When the reaction [C2H3O2]* + WF6 → F* + [C2H3O2]WF5* at a full inhibitor layer of acetic acid (bound by AcOH + OH* → C2H3O2* + H2O; 5.4 per nm²) on amorphous Al2O3 with 7.2 OH per nm² (1.11 nm² cell) is calculated with rev-vdW-DF2//r²SCAN+rVV10 (remark: not checked against measurements; an unconfirmed saddle; one patch of a glass that a learned potential made; other bonds change too; the reference layer relaxed to a lower form; the slab has a lower form), the transition-state energy referenced to the reactants at infinite separation is 1.18 eV and the activation energy E_a referenced to the adsorbed state is 1.46 eV.
We ran r²SCAN+rVV10//rev-vdW-DF2 on atomic Co on the Co/Si-terminated CoSi2(110) surface (1.21 nm² cell) (remark: not checked against measurements; the surface itself rearranges; lies above a mixture of thinner and denser layers in rev-vdW-DF2; may include the slab's own magnetism; may be far too high, as forms that rebuild the surface were set aside) and found that its ΔE_f per adsorbate at 19.8 nm^-2 vs. Co(s), mean is 0.21 eV.
We ran r²SCAN on an In atom (neighbours O at 2.11, 2.13, 2.14, 2.17, 2.24 and 2.26 Å; nearest metal In at 2.98 Å; 3.39 Å from the defect) at interstitial H (charge 0; as H on metal; nearest metals Zn at 1.7 Å, Zn at 2.3 Å, Zn at 2.9 Å, Ga at 3.1 Å and In at 3.4 Å) in amorphous InGaZnO4 of low density (5.24 g/cm³) (remark: a learned potential made the glass; this form is never the stable one in HSE06) and found that its s-channel spin population in the atom's projector augmented-wave sphere is -0.001 electrons, its p-projected spin density integrated over the atomic PAW sphere is -0.001 electrons and its l = 2 spin population in the atom's PAW augmentation sphere is 0.000 electrons.
We ran PBEsol + non-self-consistent spin-orbit coupling on rescaled r²SCAN geometries on a freestanding 1.75 nm (11-20) film of tungsten carbide (WC) (P-6m2, No. 187) (12 atomic layers, 300 K, current along [0001]) (remark: not checked against measurements; functionals differ widely on its moments) and found that its ballistic electrical conductance per unit width with a rigid -0.2 eV shift of the Fermi level is 6.98 G₀/nm, its ballistic electrical conductance per unit width with a rigid -0.1 eV shift of the Fermi level is 7.36 G₀/nm, its ballistic electrical conductance per unit width with a rigid +0.1 eV shift of the Fermi level is 9.50 G₀/nm and its ballistic electrical conductance per unit width with a rigid +0.2 eV shift of the Fermi level is 9.98 G₀/nm.
We ran rev-vdW-DF2 on a single Rh-for-Ni substitution 0.5 Å under the mixed Ni–Si termination of NiSi(111) (axes b < a < c) and found that its z(Rh) − z(top atoms of clean surface) is -0.40 Å, its Rh off-centering distance is 0.13 Å, its shortest Rh–Si distance is 2.33 Å, its shortest Rh–Ni distance is 2.69 Å, its AIM atomic charge q_Rh is -0.95 e and its maximal displacement magnitude among host atoms is 0.15 Å.
We ran HSE06 on r²SCAN geometries on an O atom (bonded to 2 Ga and 1 Zn; 3.05 Å from the defect) at an O vacancy (charge 0; the missing O was bonded to 1 Ga and 3 Zn; nearest metals Zn at 1.5 Å, Ga at 1.7 Å, Zn at 2.0 Å, Zn at 3.1 Å and Zn at 3.2 Å) in amorphous Ga-Zn mixed oxide with a molar Ga-to-Zn ratio of 1:2 (remark: such values missed their lab check; a learned potential made the glass) and found that its ¹⁷O quadrupolar coupling constant C_Q is 4.13 MHz.
We ran rev-vdW-DF2 on gaseous Sn(C5H8NS2)(Me)2Cl (C5H8NS2 has SMILES S=C([S-])N1CCCC1) (from the crystal with space group P-1, 2 formula units per primitive cell) and found that its permanent dipole moment is 7.16 D, its lowest harmonic vibrational wavenumber is 27 1/cm, its average Sn-Cl bond distance is 2.443 Å, its average Sn-S bond distance is 2.666 Å and its average Sn-C bond distance is 2.151 Å.
We ran PBEsol on rescaled r²SCAN geometries on an excess hydrogen atom in a-Ir45Ta55 (in one cell, at the highest saddle of the easiest endless path, with nearby atoms Ta 1.80, Ta 1.80, Ta 1.83 Å away, without zero-point energy) (remark: the same calculation in r2SCAN missed its lab check on diffusion barriers; for H in metallic glasses such barriers are mostly above the measured ones; a learned potential made the glass) and found that its activation energy of permeability (per atom, from H2 gas) is 0.35 eV and its diffusion barrier is 0.88 eV.
We ran CCSD(T)//ωB97X-D3(BJ) on dissociative ionization of gaseous ZrH3Cl into ZrH2Cl + H⁺ + 2 e⁻ by electron impact (remark: not checked against measurements; a structure keeps a stray imaginary mode) and found that its thermochemical threshold E_th(0 K) is 16.65 eV.
When the surface reaction cyclo[C(CCH)CHCHCHCH](ads) → cyclo[C(C)CHCHCHCH](ads) + CH(ads) on Mo(110) is calculated with harmonic transition-state theory on r²SCAN+rVV10//rev-vdW-DF2 (remark: the same calculation in rev-vdW-DF2 missed its lab check on barriers), the log10 of the forward rate coefficient in s⁻¹ at 200 °C is 2.0, the log10 of the forward rate coefficient in s⁻¹ at 300 °C is 4.0, the log10 of the forward rate coefficient in s⁻¹ at 400 °C is 5.4 and the lg(k_rev/s⁻¹) at 300 °C, site-normalised, unit coverages is 1.9.
When an O atom (bonded to 3 In; 3.88 Å from the defect) at interstitial H (charge -1; as H on metal; nearest metals Zn at 1.6 Å, In at 2.1 Å, In at 3.1 Å, In at 3.6 Å and Zn at 3.6 Å) in amorphous In-Zn mixed oxide with a molar In-to-Zn ratio of 2:1 is calculated with LAK on r²SCAN geometries (remark: such values missed their lab check; a learned potential made the glass; usually not the lowest form at this charge; the sign means little, as η is near 1), the ¹⁷O quadrupolar coupling constant C_Q is -4.20 MHz.
When the gas-phase reaction HfCp2Me2 + NH3 → HfCpMe2(NH2) + CpH is calculated with CCSD(T)//PBE0-D3(BJ) (remark: not checked against measurements; the barrier from the reactants' complex may be much higher), the H_TS − ΣH(separated reactants) at 298 K, one step is 146.5 kJ mol⁻¹.
When Y/Nb-codoped Hf0.5Zr0.5O2 in the antipolar Pbca phase, 12.5 cation% Y and 12.5 cation% Nb (stress-free, one quasi-random Hf12Zr12Y4Nb4O64 cell) is calculated with GGA-PBEsol (remark: not checked against measurements), the pseudocubic lattice parameter, shortest axis is 5.022 Å, the intermediate axis length of the pseudocubic unit cell is 5.079 Å and the longest edge of the pseudocubic cell is 5.241 Å.
When an isolated neutral Ne–Pt atom pair (lowest electronic state found, head-on collision, by centre-of-mass energy) is calculated with scalar-relativistic CCSD(T) (remark: not checked against measurements), the apsis of the collision at 300 eV is 0.739 Å, the apsis of the collision at 1000 eV is 0.524 Å and the apsis of the collision at 3000 eV is 0.3584 Å.
When one N2 molecule in organosilicate glass (SiCOH) with one methyl group to three Si (modelled as Si30C10O55H30) (at one cell's bottleneck, centred 0.53 Å from the nearest atom of the undisturbed glass, closest contact N to H 2.46 Å, at the transition state) is calculated with r²SCAN+rVV10 (remark: the glass is a bond-switching model), the net molecular charge (Bader) is -0.02 e, the molecular bond length d is 1.113 Å, the maximum atomic displacement of the glass is 2.87 Å and the host strain energy is 0.55 eV.
We ran r²SCAN+rVV10 on C2H2 adsorbed on bare Ge(100), with buckled dimers (p(2×2)) (coverage 0.78 per nm², intact) and found that its E_def(surface) is 0.55 eV, its adsorbate deformation energy is 2.47 eV, its ΔE_int of the deformed adsorbate and slab is -5.07 eV, its nonlocal dispersion contribution to the adsorption energy is -0.16 eV, its ΔE_ZPE on adsorption is 0.10 eV and its maximum harmonic frequency of the adsorbate is 3124 1/cm.
When the gas-phase reaction GeI4 + HF → GeFI3 + HI is calculated with transition-state theory on CCSD(T)//PBE0-D3(BJ) (remark: not checked against measurements; the barrier from the reactants' complex may be much higher), the base-10 logarithm of the per-molecule reaction rate in s⁻¹ at 200 °C and p(co-reactant) = 100 Pa is -11.8, the base-10 logarithm of the per-molecule reaction rate in s⁻¹ at 300 °C and p(co-reactant) = 100 Pa is -9.2 and the base-10 logarithm of the per-molecule reaction rate in s⁻¹ at 400 °C and p(co-reactant) = 100 Pa is -7.3.
When Fe(HS)(H2O)5²⁺ (aq) (octahedral, sextet; ligand, in any protonation state: sulfide) is calculated with ωB97M-V/SMD//B3LYP-D4 with no outer waters, the Wiberg bond order from Fe to HS is 0.86, the lowest Fe–OH2 Wiberg bond index is 0.14 and the maximum iron–water bond order (Wiberg) is 0.22.
When L12 Ir3Sc (r2SCAN structure) is calculated with GGA-PBEsol, the ρ₀ × λ, isotropic constant electron mean free path is 6.10 ×10⁻¹⁶ Ω m².
When one HCl molecule in densified a-SiO2 (at one cell's lowest site, centred 2.78 Å from the nearest atom of the undisturbed glass, closest contact H to O 1.84 Å) is calculated with r²SCAN+rVV10 (remark: not checked against measurements; the glass is a bond-switching model; for the intact gas, which may also react with the glass), the ΔE_sol (free gas → dissolved state, negative if exothermic) is 0.00 eV and the zero-point correction to the dissolution energy is 0.06 eV.
We ran RPBE//rev-vdW-DF2 on the decomposition of surface-bound CH3CHC(O)CHCCHCHCH to surface-bound CH3CHC(O)CHCCHCHC and hydrogen adatom on Ru(0001) (remark: not checked against measurements) and found that its ΔE_rxn (species adsorbed separately) is -0.26 eV.
When the dissociation of adsorbed SiHCH3 into adsorbed CH3 and SiH on the Si-terminated (112) surface of tetragonal WSi2 is calculated with harmonic transition-state theory on rev-vdW-DF2 (remark: this method missed its lab check on barriers; the surface itself rearranges), the log10 of the forward rate coefficient in s⁻¹ at 200 °C is 1.8, the log10 of the forward rate coefficient in s⁻¹ at 300 °C is 3.6, the log10 of the forward rate coefficient in s⁻¹ at 400 °C is 5.0 and the lg(k_rev/s⁻¹) at 300 °C, site-normalised, unit coverages is 1.5.
We ran PBEsol on rescaled r²SCAN geometries on a freestanding 0.67 nm (110) film of rhodium (Rh) (Fm-3m, No. 225) (5 atomic layers, 300 K, current along [1-10]) (remark: not checked against measurements; functionals differ widely on its moments) and found that its ballistic electrical conductance per unit width with a rigid -0.2 eV shift of the Fermi level is 13.6 G₀/nm, its ballistic electrical conductance per unit width with a rigid -0.1 eV shift of the Fermi level is 15.8 G₀/nm, its ballistic electrical conductance per unit width with a rigid +0.1 eV shift of the Fermi level is 14.4 G₀/nm and its ballistic electrical conductance per unit width with a rigid +0.2 eV shift of the Fermi level is 15.4 G₀/nm.
We ran r²SCAN-D4//ωB97X-D3(BJ) on the dissociation of VO(NH2) into V(NH2) and O in the gas phase (remark: not checked against measurements) and found that its bond dissociation energy (BDE) at 0 K is 6.34 eV.
We ran r²SCAN+rVV10 on a free-standing (101) film of 8 cation layers cut from polar orthorhombic (Pca21) Hf0.5Zr0.5O2 (polar axis c, Hf and Zr in alternate planes, with 3 × (O replaced by 2 F) on each face per 37 Å² cell) (remark: not checked against measurements) and found that its avg. cation Bader charge, cation layer no. 1 from positive polar face is 2.71 e, its avg. cation Bader charge, cation layer no. 2 from positive polar face is 2.70 e, its avg. cation Bader charge, cation layer no. 3 from positive polar face is 2.68 e, its avg. cation Bader charge, cation layer no. 4 from positive polar face is 2.67 e, its avg. cation Bader charge, cation layer no. 5 from positive polar face is 2.67 e and its avg. cation Bader charge, cation layer no. 6 from positive polar face is 2.69 e.
When gaseous BMe3⁺ (doublet, cation of: trimethylborane) is calculated with ωB97X-D3(BJ), the Hirshfeld partial charge on boron is 0.32 e, the least positive Hirshfeld (stockholder) charge on one coordinated methyl group is 0.11 e, the highest Hirshfeld charge on any one methyl ligand is 0.28 e, the Hirshfeld spin on B is 0.19, the Hirshfeld spin population per methyl ligand (minimum value) is 0.03 and the maximum Hirshfeld α − β electron population of any one Me ligand is 0.39.
We ran HSE06 ΔSCF on a Si atom (bonded to 1 O at 1.62 Å and 3 Si at 2.38 to 2.45 Å; 0.4 Å into the Si from the interface) in a stack of HfSiO4 layer on the (001) surface of silicon (remark: atoms' shifts narrowly missed their lab check; one small model of the interface; the frozen core made Si's shifts 12% too large in test molecules) and found that its Si 2p chemical shift from the average binding energy in the bulk-like region of the elemental Si is 0.83 eV.
We ran HSE06 on r²SCAN+rVV10 geometries on a substitutional B–Sc pair on Ga sites at the 180° (10-10) domain wall of wurtzite GaN (the zigzag inversion boundary IDB*, charge 0, defect at (0.333, 0.667, 0) and (-0.333, 0.333, -0.5) of the non-polar parent's cell, one defect per 99 Å² of wall) (remark: not checked against measurements) and found that its E_b to the domain wall (positive if attractive) is 0.200 eV and its absolute energy difference between the two domains is 0.076 eV.
We ran ωB97X-D3(BJ) on the gas-phase reaction Hf(CH3)2Cp2 + B(OH)(OSiH3)2 → Hf(OB(OSiH3)2)(CH3)Cp2 + CH4 (second reactant: a molecular model of boron's hydroxyl; surface modeled: silica) and found that its Hf–C interatomic distance for the bond that reacts in the first reactant is 2.25 Å, its Mayer bond order of the reacting Hf-C bond in the first reactant is 1.07, its Hirshfeld stockholder charge of the first reactant's hafnium atom is 0.53 e, its length of the reacting H–O bond in the second reactant is 0.96 Å and its H–O Mayer bond order in the second reactant (reacting bond) is 0.91.
When a C atom (in CH3Cl2Si; bonded to 3 H and Si) of reacted SiMeCl3 (split into CH3Cl2Si (on Cu) and Cl (on Cu)) on clean Cu(111) surface (coverage 1.14 per nm²) is calculated with RPBE ΔSCF on r²SCAN+rVV10 geometries (remark: its lab check passed, but had no case like this; other products may be lower), the Fermi-referenced C 1s XPS binding energy calibrated to a single measured peak is 283.90 eV.
We ran rev-vdW-DF2 on r²SCAN+rVV10 geometries on a single Cr adatom on suspended graphene with one C vacancy, biaxially stretched by 2% (remark: not checked against measurements) and found that its through-sheet diffusion barrier from where the atom lands is 2.68 eV.
We ran HSE on the germanium–vacancy pair in diamond cubic silicon (Fd-3m, No. 227) (charge +1, spin 1/2, about Cs symmetry, nucleus: Si with 3 Si at 2.34 Å, with the most spin) (remark: sensitive to the k-mesh) and found that its Voronoi spin population of the atom is 0.532 electrons, its net s-electron spin within the atom's projector augmented-wave sphere is 0.040 electrons, its p-projected spin magnetization within the atom's PAW sphere is 0.176 electrons and its d contribution to the site's PAW-sphere spin magnetisation is -0.002 electrons.